Simulation summary

Task: estimate the r2SCAN+rVV10 result for a-Te37As32Ge31 (remark: a learned potential made the glass).
Answer: mass density (ρ) 5.23 g/cm^3

Task: estimate the a learned potential result for a-Se55Ge27Si18.
Answer: mass density (ρ) 3.898 g/cm^3, atomic density (N) 34.473 atoms/nm³ and average number of nearest neighbors per atom 2.895

Task: estimate the r2SCAN+rVV10 result for a-ZrO2-GeO2-TeO2 (molar ratio 77:5:18) (remark: a learned potential made the glass).
Answer: mass density (ρ) 5.34 g/cm^3

Q: What does r2SCAN+rVV10 give for a-ZnO–Ga2O3–In2O3–ZrO2 (40.3 mol% ZnO, 19.5 mol% Ga2O3, 14.8 mol% In2O3, 25.5 mol% ZrO2) (remark: a learned potential made the glass)?
A: The mass density (ρ) is 5.638 g/cm^3, the E-modulus is 103.453 GPa, the ⟨CN_cation⟩ is 4.963, the average bond length d_avg is 2.028 Å and the formation energy is -2.209 eV atom⁻¹.

Q: What does DFT (r2SCAN) give for amorphous Co62P24B14 (remark: a learned potential made the glass)?
A: The mass density (ρ) is 7.371 g/cm^3, the average number of nearest neighbors per atom is 10.69, the average bond length d_avg is 2.371 Å and the formation energy is -0.175 eV atom⁻¹.

Q: What does DFT (r2SCAN) give for amorphous W76Al24 alloy (remark: a learned potential made the glass)?
A: The mass density (ρ) is 15.163 g/cm^3, the average number of nearest neighbors per atom is 12.523, the average bond length d_avg is 2.833 Å and the formation energy is 0.273 eV atom⁻¹.

Q: What does r2SCAN+rVV10 give for amorphous Zr67Al33 oxynitride with 49% N (remark: a learned potential made the glass)?
A: The mass density (ρ) is 4.91 g/cm^3.

Q: What does r2SCAN+rVV10 give for a-Sb45Ge25Te16Se14 (remark: a learned potential made the glass)?
A: The mass density (ρ) is 5.66 g/cm^3.

Task: estimate the DFT (r2SCAN) result for amorphous Fe76Si13B9Zr2 (remark: a learned potential made the glass).
Answer: mass density (ρ) 7.05 g/cm^3

Task: estimate the r2SCAN+rVV10 result for a-Ge49Se37Sb14 (remark: a learned potential made the glass).
Answer: mass density (ρ) 5.065 g/cm^3, E-modulus 38.799 GPa, average number of nearest neighbors per atom 3.130, average bond length d_avg 2.528 Å and formation energy -0.043 eV atom⁻¹

Q: What does DFT (r2SCAN) give for amorphous Fe79B14Si7 alloy (remark: a learned potential made the glass)?
A: The mass density (ρ) is 7.20 g/cm^3.

Q: What does r2SCAN+rVV10 give for a-Te66Ga28Se6 (remark: a learned potential made the glass)?
A: The mass density (ρ) is 5.37 g/cm^3.

Task: estimate the r2SCAN+rVV10 result for a-ZnO-GeO2-WO3 (molar ratio 77:13:10) (remark: a learned potential made the glass).
Answer: mass density (ρ) 5.73 g/cm^3

Q: What does r2SCAN+rVV10 give for a-Si0.83Zr0.17O1.56N0.3 (remark: a learned potential made the glass)?
A: The mass density (ρ) is 2.851 g/cm^3, the E-modulus is 89.194 GPa, the ⟨CN_cation⟩ is 4.254, the average bond length d_avg is 1.741 Å and the formation energy is -2.700 eV atom⁻¹.

Task: estimate the r2SCAN+rVV10 result for a-ZrO2-HfO2 (46 mol% HfO2, balance ZrO2) (remark: a learned potential made the glass).
Answer: mass density (ρ) 7.14 g/cm^3

Q: What does DFT (r2SCAN) give for amorphous Fe74B26 (remark: a learned potential made the glass)?
A: The mass density (ρ) is 7.24 g/cm^3.

Q: What does r2SCAN+rVV10 give for amorphous As49Ge21Te20S10 (remark: a learned potential made the glass)?
A: The mass density (ρ) is 4.833 g/cm^3, the E-modulus is 27.925 GPa, the average number of nearest neighbors per atom is 2.920, the average bond length d_avg is 2.500 Å and the formation energy is 0.044 eV atom⁻¹.

Task: estimate the r2SCAN+rVV10 result for a-Se55Sb25Ge10Te10 (remark: a learned potential made the glass).
Answer: mass density (ρ) 4.98 g/cm^3

Q: What does r2SCAN+rVV10 give for amorphous Hf64La25Zr11 oxynitride with 34% N (remark: a learned potential made the glass)?
A: The mass density (ρ) is 8.357 g/cm^3, the E-modulus is 132.188 GPa, the ⟨CN_cation⟩ is 6.039, the average bond length d_avg is 2.232 Å and the formation energy is -3.013 eV atom⁻¹.

Q: What does r2SCAN+rVV10 give for a-In2O3–SiO2–ZnO–Ga2O3 (35.4 mol% In2O3, 40.3 mol% SiO2, 20.8 mol% ZnO, 3.5 mol% Ga2O3) (remark: a learned potential made the glass)?
A: The mass density (ρ) is 5.287 g/cm^3, the E-modulus is 102.034 GPa, the ⟨CN_cation⟩ is 4.902, the average bond length d_avg is 1.998 Å and the formation energy is -2.154 eV atom⁻¹.

Task: estimate the r2SCAN+rVV10 result for a-Si0.87Mg0.13O0.27N1.07 (remark: a learned potential made the glass).
Answer: mass density (ρ) 2.92 g/cm^3

Task: estimate the r2SCAN+rVV10 result for amorphous Hf51La37Ti12 oxide (remark: a learned potential made the glass).
Answer: mass density (ρ) 7.50 g/cm^3

Task: estimate the DFT (r2SCAN) result for amorphous Fe69Si15B11W5 alloy (remark: a learned potential made the glass).
Answer: mass density (ρ) 7.78 g/cm^3

Task: estimate the r2SCAN+rVV10 result for a-Si0.79Al0.21O1.55N0.23 (remark: a learned potential made the glass).
Answer: mass density (ρ) 2.485 g/cm^3, E-modulus 96.033 GPa, ⟨CN_cation⟩ 4.028, average bond length d_avg 1.668 Å and formation energy -2.710 eV atom⁻¹